With r²SCAN, we obtain for silver copper vanadium telluride (AgCu2VTe4) in P-42m a formation energy of -0.3 eV per atom.
With r2SCAN+rVV10, we obtain for Al3Gd4Nb2O16Tl in P2_1/c (remark: the magnetic order is undecided) a net magnetization of 0.0 Bohr magnetons per atom.
Calculations on kesterite-type Cu2Se4SnZn with HSE yield a formation energy of -0.5 eV per atom. Experimentally, it has a formation enthalpy of -391.91 kJ/mol (298 K, calorimetry from elements).
With the study of a defect (r2SCAN, against HSE06's band edges), we obtain for F_i in Ge2O6Ti in P321 a defect formation energy for a midgap Fermi level, minimized over the allowed atomic chemical potentials of 4.20 eV and a formation energy of interstitial F at mid-gap, referenced to elemental F of 1.51 eV.
Calculations on the (111) surface of Ba2Ti3O8 in Cmmm with r²SCAN yield a γ_surf of 0.8 J/m².
With HSE, we obtain for ZrSnN2 in P2/m a calculated energy gap of 1.5 eV.
Calculations on Ca3MnN3 in P63/m with HSE yield a calculated direct gap E_g^dir of 1.43 eV.
With r2SCAN+rVV10, we obtain for the (01-12) surface of Ba3In2Te4 in P-3m1 a γ_surf of 0.4 J/m².